Computed values

| crystal | symmetry | system | observed | functional | remark | result |
|---|---|---|---|---|---|---|
| trigonal AlPdY | P31m | Zn substitutional on Pd (Zn_Pd) (9-fold site), substituted fraction x = 1/9 | - | DFT (PBEsol) | - | lattice parameter a 7.012 Å; cell length c 4.093 Å; average distance from the impurity site to the 9 nearest atoms 2.892 Å; volume change per atom 0.148 % |
| monoclinic GaIn₃As₂Sb₂ | Cm | - | - | PET-MAD-S 1.6 (machine-learned potential) | without LO-TO splitting | highest optical phonon frequency at Γ 236 cm^-1 |
| BiSbSe₂Te | - | neutral Te vacancy defect (Vac_Te) (next to 4 Bi and 2 Sb) in a sheet, 20-atom simulation cell | - | vdW-DF-cx | - | net magnetic moment of the simulation cell (spin only) 0.032 μ_B; maximum local spin moment 0.008 μ_B |
| pyrargyrite Ag3SbS3 | R3c | Ti substituting for Sb, 1 in 4 | - | vdW-DF-cx | - | net magnetic moment of the simulation cell (spin only) 1 μ_B; maximum local spin moment 0.773 μ_B |
| (111)-oriented cubic CuCo₃ surface | Pm-3m | t_film = 4.1 Å | - | PW91 | doubtful: it includes the strain energy of another functional's geometry | surface energy 1.78 J m⁻² |
| (11-20)-oriented trigonal ZnSrBaAs₂ surface | P3m1 | t_film = 6.6 Å | - | PET-OMat-S (machine-learned potential) | - | surface energy 0.35 J m⁻² |
| monoclinic GaAl₃N₂P₂ | Pm | - | - | DFT (PBEsol) | - | ΔE_f -0.63 eV atom⁻¹ |
| orthorhombic Y₂O₃ (yttrium(III) oxide) | Pbcn | - | Y2O3 (C): formation enthalpy = -1905.3 kJ/mol, or -3.9494 eV/atom (298 K) | MACE-MPA-0 (machine-learned potential) | - | ΔE_f -3.64 eV atom⁻¹ |
| (010)-oriented orthorhombic LiNaH₄N₂ surface | Fdd2 | t_film = 6.3 Å | - | HSEsol | - | theoretical E_gap 3.47 eV |
| Na2Mn2AsSb | P4mm | Sn substituting for Sb, 1 in 4 | - | PET-OMat-S (machine-learned potential) | not the ground state | substitution energy 0.50 eV |
| (100)-oriented tetragonal PdIrGe surface | P4/nmm | t_film = 7.7 Å | - | DFT (PBEsol) | - | surface energy 1.61 J m⁻² |
| tetragonal ZrHfSi₂O₈ | I-4m2 | Ga substitutional on Si (Ga_Si) (site 1 of 2), substituted fraction x = 1/6 | - | DFT (PBEsol) | doubtful: the moment doesn't fit the electron count, so bands are partly filled on this k-mesh | theoretical maximum bandgap in the neighbourhood of the Fermi energy 4.612 eV; theoretical electronic gap between occupied and empty levels 0.000 eV |
| monoclinic Cd₄ZnMgO₆ | Cm | - | - | DFT (PBEsol) | doubtful: the gap is so narrow that the bands may be inverted | effective mass of electrons 0.08 mₑ |
| trigonal Mo₂Nb₃TiC₃ | P3m1 | N substitutional on C (N_C) (next to 3 Mo and 3 Nb), 16.7% N doping | - | DFT (r2SCAN) | - | electronic DOS in a window of about ±0.4 eV centered on the Fermi energy 0.507 states/eV per atom |
| (10-11)-oriented rhombohedral IrRu surface | R-3m | t_film = 4.7 Å | - | DFT (PBE) | - | mean nearest-neighbour distance 2.589 Å; film thickness measured between the outermost atomic centers 3.671 Å; shortest nearest-neighbor distance 2.558 Å |
| trigonal NbTa₂N₃ | P3 | - | - | RPBE | doubtful: it includes the strain energy of another functional's geometry | ΔE_f -1.01 eV atom⁻¹ |
| (11-20)-oriented hexagonal WHfN₂ surface | P-6m2 | t_film = 4.4 Å | - | DFT-LDA | - | surface energy 3.02 J m⁻² |
| (001)-oriented monoclinic VKSe₂ surface | C2/c | t_film = 10.4 Å | - | optB88-vdW | - | electronic DOS in a window of about ±0.2 eV centered on the Fermi energy 0.752 states/eV per atom |
| Li2LuBiS4 | C2/m | (010) surface, 3.8 Å film | - | DFT (PBEsol) | - | mean nearest-neighbour distance 2.423 Å; film thickness measured between the outermost atomic centers 2.382 Å; shortest nearest-neighbor distance 2.388 Å |
| monoclinic Ga₃In₂PAs₄ | Cm | neutral antisite As on the In sublattice (As_In) (next to 1 As and 3 P), 30-atom simulation cell | - | hybrid DFT (HSE06) | doubtful | net magnetic moment of the simulation cell (spin only) 0.005 μ_B |
| (11-20)-oriented trigonal barium silicide surface | P-3m1 | t_film = 6.1 Å | - | DFT-LDA | - | electronic DOS in a window of about ±0.2 eV centered on the Fermi energy 0.581 states/eV per atom |
| orthorhombic TiSi (titanium monosilicide) | Cmmm | (010) surface plane, t_film = 10.5 Å | - | AM05 | doubtful: it includes the strain energy of another functional's geometry | surface energy 1.49 J m⁻² |
| GaAl2Sb2As | Imm2 | (100) surface, 4.3 Å film | - | DFT (r2SCAN) | - | CBM depth below vacuum 3.64 eV |
| rhombohedral TaTiC₂ | R-3m | neutral Ti vacancy defect (Vac_Ti), 28-atom simulation cell | - | DFT (PBE) | - | electronic DOS in a window of about ±0.4 eV centered on the Fermi energy 0.238 states/eV per atom |